Simulation summary

r²SCAN gives ordered KLi$_2$Sb$_{0.5}$As$_{0.5}$ in Pmm2, orthorhombic (+0.75% biaxial strain parallel to (001)) a maximum distance from K to its first-shell neighbors of 3.777 angstrom and a lattice strain Δd/d$_0$ of the (001) planes of -0.741 %.
HSE gives K$_2$Ga$_2$As$_3$ in P2$_1$/c, monoclinic (+2.25% [100] uniaxial strain) a maximum distance from K to its first-shell neighbors of 3.761 angstrom and an avg. transverse strain ε$_T$ of -0.412 %.
r²SCAN predicts that K$_2$N$_2$Cl in C2/m, monoclinic (+0.75% [100] uniaxial strain) has a maximum distance from K to its first-shell neighbors of 3.133 angstrom and an avg. transverse strain ε$_T$ of -0.228 %.
r²SCAN predicts that RbKAg2Cl6 in P-1 (at 2 GPa) has a maximum distance from K to its first-shell neighbors of 3.566 angstrom and a relative change in volume ΔV/V$_0$ of -10.90 %.
HSE predicts that K$_4$Au$_2$PBi in Amm2, orthorhombic (-2% [100] uniaxial strain) has a maximum distance from K to its first-shell neighbors of 4.232 angstrom and an avg. transverse strain ε$_T$ of 0.541 %.
r²SCAN predicts that KFeSe$_2$ in C2/c, monoclinic (-0.75% biaxial strain parallel to (001)) has a maximum distance from K to its first-shell neighbors of 3.556 angstrom and a lattice strain Δd/d$_0$ of the (001) planes of 0.241 %.
HSE predicts that K2CdSiTe4 in Fmm2 (+2.25% biaxial strain in the (010) plane) has a maximum distance from K to its first-shell neighbors of 4.367 angstrom and a lattice strain Δd/d$_0$ of the (010) planes of -1.073 %.